First-principles data

Within rev-vdW-DF2, a monoclinic Al4Ge2La3(010) slab (space group No. 12) (slab thickness = 8.6 Å) is found to have an electron work function of 3.9 eV.